First-principles data

Calculations on wz-Zn0.67Mg0.33O with Ge and compensating vacancies on 2.08% and 2.08% of the cation lattice sites, respectively (0 GPa, Zn30Mg16GeO48 quasirandom supercell, single configuration, one polar domain) with r2SCAN (remark: not checked against measurements) yield a piezoelectric constant e33 of 1.32 C/m², a piezoelectric constant e31 of -0.57 C/m², a piezoelectric constant e15 of -0.43 C/m² and a piezoelectric constant e31,f of a clamped film of -1.31 C/m².